Simulation summary

Q: What does optB88-vdW//rev-vdW-DF2 give for the elementary step H2O* → OH* + H* over Mo(321) in the presence of 1.2 adsorbed PhEt molecules per nm² (1.67 nm² cell, PhEt: ethylbenzene) (remark: the same calculation in rev-vdW-DF2 missed its lab check on clean surfaces' barriers; any barrier to entering the layer is left out)?
A: The energy of the transition state relative to the gas-phase reactant is -0.41 eV.

Q: What does RPBE//rev-vdW-DF2 give for the reaction HCOOH* → COOH* + H* on Ir(111) precovered with 1.9 (Cp) per nm² (1.61 nm² cell) (remark: the layer has a lower arrangement that the search missed; any barrier to entering the layer is left out)?
A: The energy of the transition state relative to the gas-phase reactant is 0.61 eV.

Q: What does optB88-vdW//rev-vdW-DF2 give for NH3(ads) → NH2(ads) + H(ads) on Ru(10-15) with 1.2 nm⁻² of preadsorbed 2,4-dimethylpentadienyl (1.69 nm² cell, dmpd: 2,4-dimethylpentadienyl) (remark: the same calculation in rev-vdW-DF2 missed its lab check on clean surfaces' barriers; any barrier to entering the layer is left out)?
A: The energy of the transition state relative to the gas-phase reactant is -0.23 eV.

Q: What does RPBE//rev-vdW-DF2 give for surface reaction Ti(C6H6)2* → Ti(C6H6)* + C6H6* over Si-terminated C54-phase TiSi2(111) pre-covered by 8.8 Cl atoms per square nanometre (1.82 nm² cell) (remark: the layer has a lower arrangement that the search missed; the barrier may be far too high, as the path may not begin at the reactant's lowest pose; the surface itself rearranges; the layer rearranges into a higher form than its reference, and a lower one may exist; may include a further rebuilding of the surface; any barrier to entering the layer is left out; DFT didn't follow the whole path)?
A: The energy of the transition state relative to the gas-phase reactant is 0.35 eV.

Q: What does r2SCAN+rVV10//rev-vdW-DF2 give for the reaction Rh(acac)(cod)* → Rh(cod)* + acac* on Rh(111) precovered with 23.5 B per nm² (1.57 nm² cell, acac: acetylacetonate, cod: 1,5-cyclooctadiene) (remark: the same calculation in rev-vdW-DF2 missed its lab check on clean surfaces' barriers; the layer has a lower arrangement that the search missed; the barrier may be far too high, as the path may not begin at the reactant's lowest pose; the saddle has no imaginary mode on a rigid slab; the surface itself rearranges; the search may have missed a lower arrangement of the layer; DFT didn't follow the whole path; the saddle is mainly another motion than the bond's breaking; the slab's lower magnetic state isn't used)?
A: The energy of the transition state relative to the gas-phase reactant is -2.22 eV.

Task: estimate the r2SCAN+rVV10//rev-vdW-DF2 result for the reaction TiCpCl3* → TiCl3* + (Cp)* on Al-terminated Al3Ti(110) precovered with 2.9 CH3CH(CH2)CH3 per nm² (1.4 nm² cell) (remark: the same calculation in rev-vdW-DF2 missed its lab check on clean surfaces' barriers; the barrier may be too high, as the path starts above the reactants' lowest state; the layer rearranges into a higher form than its reference, and a lower one may exist; the search may have missed a lower arrangement of the layer).
Answer: energy of the transition state relative to the gas-phase reactant 0.81 eV

Task: estimate the r2SCAN+rVV10//rev-vdW-DF2 result for the reaction SiH3N(CH3)2* → N(CH3)2* + SiH3* on Si-terminated MnP-type RhSi(011) (axes b < a < c) precovered with 7.6 Cl per nm² (1.58 nm² cell) (remark: the same calculation in rev-vdW-DF2 missed its lab check on clean surfaces' barriers; any barrier to entering the layer is left out).
Answer: energy of the transition state relative to the gas-phase reactant -0.61 eV

Task: estimate the r2SCAN+rVV10//rev-vdW-DF2 result for the reaction Al(C2H5)2(EtCp)* → Al(C2H5)(EtCp)* + C2H5* on Al/Ru-terminated RuAl(110) (remark: the same calculation in rev-vdW-DF2 missed its lab check; the slab's lower magnetic state isn't used).
Answer: energy of the transition state relative to the gas-phase reactant -3.49 eV